DFT results

crystal	space group	system	method	remark	bulk modulus B_0 [GPa]	observed
Sn8AuPd	C222, #21	-	PET-MAD-S 1.6 (machine-learned potential)	-	54	-
tin monoarsenide (SnAs)	Fm-3m, #225	on the lattice of SnSb	DFT (PBEsol)	-	26	-
RuMoWB2	Cmmm, #65	-	SevenNet-l3i5 (machine-learned potential)	-	341	-
CdMg7	P-6m2	-	PET-OMat-S (machine-learned potential)	-	35	-
ordered W0.25Mo0.75S2	Pmm2, #25	-	GFN1-xTB (tight binding)	doubtful: it relaxed to a cell whose proportions differ from the given one's by over 8%	56	-
SnGeS2	P4/mmm	-	DFT (PBE)	-	58	-
WVSc	Imma, #74	-	PET-OMat-S (machine-learned potential)	-	123	-
Nb5TiN6	R32, #155	-	PET-MAD-S 1.6 (machine-learned potential)	-	237	-
ordered InSb0.5P0.5	P-4m2, #115	-	DFT (PBE)	-	46	-
delta-hafnium(III) nitride	-	-	DFT-LDA	-	309	bulk modulus 306 GPa (rock salt)
Mg4SSeTe2	P3m1, #156	-	PET-OMat-S (machine-learned potential)	-	40	-
Au3CuSn4	P-3m1	-	PET-OMat-S (machine-learned potential)	-	71	-